First-principles data

amorphous SiO2 with 4.1 OH per nm², reaction O-H* + Hf(NMe2)4 → O-Hf(NMe2)3* + HNMe2 (Hf(NMe2)4 = tetrakis(dimethylamido)hafnium) at a full inhibitor layer of butyltrihydroxysilane (bound by Si(nBu)(OH)3 + H* → SiC4H11O2* + H2O; 2.8 per nm²), 1.45 nm² cell, gas at 10 Pa by transition-state theory on r2SCAN+rVV10 (remark: not checked against measurements; an unconfirmed saddle; one patch of a glass that a learned potential made; the slab has a lower form; with estimated vibrations) => log10 of the pre-exponential factor for the reaction from the adsorbed state in s⁻¹ at 250 °C 13.1, log10 of the forward rate constant from the adsorbed state (s⁻¹) at 250 °C 3.2
clean W(110), reaction [C7H5O]* + Mo(CO)6 → [C7H5O]Mo(CO)5* + CO at a full inhibitor layer of benzaldehyde (bound by benzaldehyde → C7H5O* + ½ H2; 2.0 per nm²), 1.48 nm² cell, gas at 10 Pa by transition-state theory on r2SCAN+rVV10 (remark: not checked against measurements; with estimated vibrations) => log10 of the pre-exponential factor for the reaction from the adsorbed state in s⁻¹ at 250 °C 13.1, log10 of the forward rate constant from the adsorbed state (s⁻¹) at 250 °C -1.3
amorphous Si3N4, surface groups: 4.3 NH2/nm² + 4.3 NH/nm², reaction [C2H3O2]* + HfCl4 → Cl* + [C2H3O2]HfCl3 at a full inhibitor layer of acetic acid (bound by AcOH + NH2* → C2H3O2* + NH3; 4.3 per nm²), 1.16 nm² cell, gas at 10 Pa by transition-state theory on r2SCAN+rVV10 (remark: not checked against measurements; its edge-sharing tetrahedra may be unusually reactive; one patch of a glass that a learned potential made; the slab has a lower form; with estimated vibrations) => log10 of the pre-exponential factor for the reaction from the adsorbed state in s⁻¹ at 250 °C 13.1, log10 of the forward rate constant from the adsorbed state (s⁻¹) at 250 °C -14.5
amorphous Al2O3 film surface with an areal OH density of 7.2/nm², reaction SiH3Cl → SiH3* + Cl*, 1.11 nm² cell, gas at 10 Pa by transition-state theory on r2SCAN+rVV10 (remark: this method missed its lab check on sticking probabilities; a lower path may exist; includes a surface proton's move; one patch of a glass that a learned potential made; the slab has a lower form; with estimated vibrations) => log10 of the pre-exponential factor for the reaction from the adsorbed state in s⁻¹ at 250 °C 12.5, log10 of the forward rate constant from the adsorbed state (s⁻¹) at 250 °C 0.6
clean Ru(0001), reaction SiMe2Cl2 → SiC2H6* + Cl* + Cl* (SiMe2Cl2 = dichlorodimethylsilane), 1.01 nm² cell, gas at 10 Pa by transition-state theory on r2SCAN+rVV10 (remark: this method missed its lab check on sticking probabilities; with estimated vibrations) => log10 of the pre-exponential factor for the reaction from the adsorbed state in s⁻¹ at 250 °C 12.3, log10 of the forward rate constant from the adsorbed state (s⁻¹) at 250 °C 7.6
amorphous HfO2 film surface with an areal OH density of 6.7/nm², reaction O-H* + HfCpCl3 → O-Hf(C5H5)Cl2* + HCl (HfCpCl3 = trichloro(cyclopentadienyl)hafnium) at a full inhibitor layer of bis(dimethylamino)dimethylsilane (bound by SiMe2(NMe2)2 + H* → SiC4H12N* + C2H7N; 1.7 per nm²), less one molecule per cell,, 1.19 nm² cell, gas at 10 Pa by transition-state theory on r2SCAN+rVV10 (remark: not checked against measurements; from a constrained structure, not a true saddle; one patch of a glass that a learned potential made; with estimated vibrations) => log10 of the pre-exponential factor for the reaction from the adsorbed state in s⁻¹ at 250 °C 13.1, log10 of the forward rate constant from the adsorbed state (s⁻¹) at 250 °C 8.6
bare C54-TiSi2(001), reaction Hf(NMe2)4 → Hf(NMe2)3* + NMe2* (Hf(NMe2)4 = tetrakis(dimethylamido)hafnium) at a full inhibitor layer of pyridine (bound by pyridine → C5H4N* + H*; 3.8 per nm²), less one molecule per cell,, 1.57 nm² cell, gas at 10 Pa by transition-state theory on r2SCAN+rVV10 (remark: not checked against measurements; an unconfirmed saddle; the inhibitors move aside, over an unknown barrier; the slab has a lower form; with estimated vibrations) => log10 of the pre-exponential factor for the reaction from the adsorbed state in s⁻¹ at 250 °C 8.1, log10 of the forward rate constant from the adsorbed state (s⁻¹) at 250 °C -19.9
Si(100)-(2×1), with one H on each dimer atom, reaction Si-H* + HfI4 → Si-HfI3* + HI, 1.18 nm² cell, gas at 10 Pa by transition-state theory on r2SCAN+rVV10 (remark: this method missed its lab check on sticking probabilities; with estimated vibrations) => log10 of the pre-exponential factor for the reaction from the adsorbed state in s⁻¹ at 250 °C 12.1, log10 of the forward rate constant from the adsorbed state (s⁻¹) at 250 °C -4.1
clean Cu(111), reaction Hf(OtBu)4 → Hf(OtBu)3* + OtBu* (Hf(OtBu)4 = tetrakis(tert-butoxo)hafnium) at a full inhibitor layer of pyridine (bound by pyridine → C5H4N* + ½ H2; 4.7 per nm²), less one molecule per cell,, 1.48 nm² cell, gas at 10 Pa by transition-state theory on r2SCAN+rVV10 (remark: not checked against measurements; a surface atom is drawn up, over an unknown barrier; from a constrained structure, not a true saddle; with estimated vibrations) => log10 of the pre-exponential factor for the reaction from the adsorbed state in s⁻¹ at 250 °C 12.7, log10 of the forward rate constant from the adsorbed state (s⁻¹) at 250 °C -21.6
clean Pt(111), reaction HfCpCl3 → C5H4Cl3Hf* + H* (by C-H scission; HfCpCl3 = trichloro(cyclopentadienyl)hafnium), 1.07 nm² cell, gas at 10 Pa by transition-state theory on r2SCAN+rVV10 (remark: this method missed its lab check on sticking probabilities; its electronic state is in doubt; with estimated vibrations) => log10 of the pre-exponential factor for the reaction from the adsorbed state in s⁻¹ at 250 °C 12.7, log10 of the forward rate constant from the adsorbed state (s⁻¹) at 250 °C 6.4
clean Mo(110), reaction MoCp2H2 → MoH(C5H5)2* + H* (MoCp2H2 = bis(cyclopentadienyl)dihydridomolybdenum) at a full inhibitor layer of aniline (bound by aniline → C6H6N* + ½ H2; 2.6 per nm²), 1.54 nm² cell, gas at 10 Pa by transition-state theory on r2SCAN+rVV10 (remark: not checked against measurements; a spectator ligand has slipped on or left its metal; from a constrained structure, not a true saddle; the inhibitors move aside, over an unknown barrier; with estimated vibrations) => log10 of the pre-exponential factor for the reaction from the adsorbed state in s⁻¹ at 250 °C 11.6, log10 of the forward rate constant from the adsorbed state (s⁻¹) at 250 °C -14.8